## SrMgO2 [P4/nmm], using the BaMgO2 cell parameters
AM05 results
static permittivity: 75.1

## MgBe2ZnSe4 [P-42m]
r2SCAN meta-GGA results
static permittivity: 8.2

## SrCuTeF [P4/nmm]
r2SCAN meta-GGA results
static permittivity: 12.4

## MgZnTe2 [Pmc21], under biaxial strain of +2.4% in the (100) plane, other dimensions fixed
r2SCAN meta-GGA results
static permittivity: 9.3